{"compound": "ordered CaHf0.5Zr0.5P2", "space_group": "P2/m, #10", "system": "lattice parameters set to Sr2HfZrP4 values", "method": "hybrid DFT (HSE06)", "softest optical mode frequency at q = 0 (negative if unstable) [1/cm]": 36.19}
{"compound": "Bi2 Se1 Te2", "space_group": "P21/m, #11", "method": "DFT (PBEsol)", "softest optical mode frequency at q = 0 (negative if unstable) [1/cm]": 25.62, "average κL at 300 K [W m⁻¹ K⁻¹]": 0.782, "isotopically pure lattice thermal conductivity κ_pure at 300 K, averaged over x, y and z [W m⁻¹ K⁻¹]": 0.785, "observed": "Bi2 Se1 Te2 (R-3m): thermal conductivity = 1.56 W/(m K) (total, zero Seebeck coefficient)"}
{"compound": "F5 Ga1 K2", "space_group": "P4/mmm, #123", "system": "lattice parameters set to K2AlF5 values", "method": "DFT (PBEsol)", "softest optical mode frequency at q = 0 (negative if unstable) [1/cm]": 85.09, "orientationally averaged electronic relative permittivity εr,∞": 1.984, "zero-frequency electronic refractive index (directional average)": 1.409, "signed birefringence (nε − nω)": 0.028}
{"compound": "Pd1 Pt1 Sc2", "space_group": "P4/mmm, #123", "method": "HSE12s", "softest optical mode frequency at q = 0 (negative if unstable) [1/cm]": 82.90}
{"compound": "ordered In0.5GaAl0.5O3", "space_group": "R-3, #148", "method": "DFT (PBEsol)", "softest optical mode frequency at q = 0 (negative if unstable) [1/cm]": 112.9, "orientationally averaged electronic relative permittivity εr,∞": 4.088, "zero-frequency electronic refractive index (directional average)": 2.022, "signed birefringence (nε − nω)": -0.172}
{"compound": "BaPbLu4O8", "space_group": "Amm2", "system": "+3% biaxial strain in the (001) plane", "method": "DFT (PBEsol)", "softest optical mode frequency at q = 0 (negative if unstable) [1/cm]": 12.16, "orientationally averaged electronic relative permittivity εr,∞": 4.986, "zero-frequency electronic refractive index (directional average)": 2.233}
{"compound": "cobalt carbodiimide (CoCN2)", "space_group": "P63/mmc, #194", "system": "-2% (0001) biaxial strain", "method": "DFT (r2SCAN)", "softest optical mode frequency at q = 0 (negative if unstable) [1/cm]": 81.81}
{"compound": "As1 Ca2 Li1 O1", "space_group": "P4/mmm, #123", "method": "DFT (PBEsol)", "softest optical mode frequency at q = 0 (negative if unstable) [1/cm]": 108.1}